[r2SCAN meta-GGA] tetragonal KAg2CaTe4 (I4mm): net spin moment = 0.0 Bohr magnetons per atom
[r2SCAN+rVV10] perovskite LuNiO3 (Pnma): net spin moment = 0.2 Bohr magnetons per atom
[r2SCAN meta-GGA] triclinic Cu3(AsO4)2 (P-1): net spin moment = 0.0 Bohr magnetons per atom
[GGA-PBEsol] hexagonal LaPtP (P-6m2): net spin moment = 0.0 Bohr magnetons per atom
[r2SCAN meta-GGA] orthorhombic LuMnGe (Pnma): net spin moment = 0.0 Bohr magnetons per atom
[r2SCAN0] tetragonal LiYF4 (P4/nbm): net spin moment = 0.0 Bohr magnetons per atom
[r2SCANh] CuPSe (Pnma): net spin moment = 0.0 Bohr magnetons per atom
[r2SCAN meta-GGA] tetragonal Na2CdS2 (I41/acd): net spin moment = 0.0 Bohr magnetons per atom
[r2SCAN+rVV10] orthorhombic Ra3(O2)F4 (Immm): net spin moment = 0.0 Bohr magnetons per atom
[GGA-PBE] orthorhombic PbNi(SeO3)2 (Cmc21): net spin moment = 0.0 Bohr magnetons per atom
[r2SCAN meta-GGA] orthorhombic VSO4 (Cmcm): net spin moment = 0.0 Bohr magnetons per atom
[r2SCAN+rVV10] HoScO2Br2 (Amm2) (remark: 4f moments left out): net spin moment = 0.0 Bohr magnetons per atom